Simulation summary

Calculations on a substitutional Sc impurity at the Ti site (ScTi) in rhombohedral W6Ti in R-3m, no. 166 (1 in 4) with HSE06 yield a density of states within about 0.4 eV of the Fermi level of 0.406 states/eV per atom.